First-principles data

| compound | space group | system | method | calculated smallest direct gap [eV] |
|---|---|---|---|---|
| Cs3SeO4F | P-43m | on the lattice of Cs3TeO4F | HSE | 5.712 |
| NiHgF6 | R-3 | - | GW (G₀W₀@r2SCAN) | 3.515 |